aqueous [Hg(C2H7NO)(OH)]⁺ (distorted T-shaped, singlet, ligand bound by 1 alcohol OH and 1 amine N, protonated at coordinated alcohol O; ligand, in any protonation state: ethanolamine) was studied in ωB97M-V/SMD//B3LYP-D4 with no outer waters, where its Hg partial atomic charge (IAO) equals 1.32 e, its intrinsic atomic orbital charge on the ethanolamine ligand equals 0.32 e, its net IAO charge on coordinated hydroxide equals -0.64 e and its maximum hydrogen IAO charge equals 0.419 e.